Computed values

With r²SCAN+rVV10, we obtain for the reaction SiH2Br2(g) → SiH2Br* + Br* (dissociative adsorption) at the two atoms of one dimer (bare Si and bare Si) on otherwise H-covered Si(001)-2×1 (2.36 nm² cell) (remark: so low a frequency is only rough) a lower limit for the imaginary reaction-coordinate frequency of the activated complex of 47 cm-1.
With r²SCAN+rVV10, we obtain for the etch step (*O)3HfF + HCl(g) → (*O)2HfClF···*OH (HCl adding across the Hf-O back bond; Hf in place of the reacting Si atom) on low-cristobalite SiO2(101) carrying 4.9 single silanol (≡Si–OH) sites per nm² (1.63 nm² surface cell) (remark: so low a frequency is only rough) a lower limit for the imaginary reaction-coordinate frequency of the activated complex of 179 cm-1.